Simulation summary

Calculations on ordered Si0.5Ge0.5C7 [Imm2] with DFT (PBEsol) (remark: doubtful: it includes the strain energy of another functional's geometry) yield a mixing enthalpy with respect to Amm2 SiC7 and Amm2 GeC7 of 0.809 meV atom⁻¹.